First-principles data

At the MACE-MPA-0 (machine-learned potential) level, Cd2ZnSSe2 (Imm2) shows a ΔH_f of -0.66 eV/atom. At the HSE06 level, CsMgZn3Sb3 (Pmm2) shows a volume of 29.3 Å^3/atom. At the HSE06 level, NiAs-type SnCu shows a calculated band-gap energy of 0.00 eV. At the PBEsol level, WNi3 (Pm-3n) shows a Poisson's ratio (Voigt–Reuss–Hill average) of 0.401, a v_L (polycrystal) of 5.212 km/s, a transverse elastic wave velocity in the polycrystal of 2.119 km/s and a Debye temperature Θ_D from the average sound velocity of 314.7 K. According to PBEsol, FeCo2Zn (Fm-3m) has a density of states within about 0.2 eV of the Fermi energy of 0.725 states/eV per atom, a mean Fermi speed of 2.541 10⁵ m/s, a spin polarisation in the vicinity of the Fermi level of -45.42 %, a Hill-averaged shear modulus G_H of 84.14 GPa, an E_Hill of 222.2 GPa and an elastic stiffness c11 of 249.0 GPa. At the rVV10 level, P2SSe2 (C2/m) (on the lattice of As2SSe2) shows a lowest ω_opt(Γ) (< 0 if imaginary) of -122.3 cm-1. At the r2SCAN+SOC level, Sr2La2NaLiS2Se4 (Amm2) (remark: doubtful: it includes the strain energy of another functional's geometry) shows a ΔH_f of -2.07 eV/atom. At the PBEsol level, KCdP (P4/nmm) shows a ΔH_f of -0.35 eV/atom.